First-principles data

With HLE17, we obtain for tetragonal IrCoV2Si2 (space group P-4m2, no. 115) (on the lattice of Nb2CoIrSi2) (remark: doubtful) an electron band mass of 0.40 m_e.
With hybrid DFT (HSE06), we obtain for orthorhombic MoMnAs2 (space group Pmn2_1, no. 31) (spins up-up-down-down) (remark: doubtful) a relative total energy (ferromagnetic start = 0) of 273.5 meV per Mn atom.
Calculations on LaNiAs2 (space group P4/nmm) with rMS-RPBEl yield a calculated energy gap of 0.00 eV.
With DFT-LDA, we obtain for BaPdS3 (space group P63/mmc) (remark: doubtful: it includes the strain energy of another functional's geometry) an E_f of -1.06 eV atom⁻¹.
With DFT (r2SCAN), we obtain for monoclinic Fe5InS8 (space group C2/m, no. 12) a near-Fermi-level density of states (DOS, window half-width ≈ 0.4 eV) of 0.506 states/eV per atom, a spin polarization ratio near the Fermi energy of -28.45 % and a maximum site-projected spin moment of 1.526 Bohr magnetons.
Calculations on C4H20B4Cl2N2O6 (space group P-1) (at 2 GPa) with HSEsol yield a calculated lowest direct bandgap of 5.278 eV.
Calculations on triclinic C6Al2Cl10N2S4 (space group P-1, no. 2) (at 2 GPa) with DD-RSH-CAM yield a calculated energy gap of 2.28 eV.
With PBEsol+DMFT, we obtain for monoclinic FeCSi (space group C2/m, no. 12) (on the lattice of FeBSi) a maximum dynamically screened moment of a d shell in the paramagnetic state of 0.414 Bohr magnetons, a maximum short-time (τ = 0) d-shell moment of 1.694 Bohr magnetons and a quasiparticle mass enhancement 1/Z of 1.533.